Computed values

- gaseous Hf2(acac)2(OiPr)6 in the saturated vapor over solid Hf2(acac)2(OiPr)6, molecular solid, space group P-1, 1 formula unit in the primitive cell, assumed isostructural with the zirconium analog: rev-vdW-DF2 (remark: this method missed its lab check on differences between like compounds; melting and decomposition are ignored; this method overstates metal-organics' vapor pressures, on average over tenfold; this functional's sublimation energies depend on the pseudopotentials) mole fraction in the saturated vapor at a total pressure of 1 Torr 1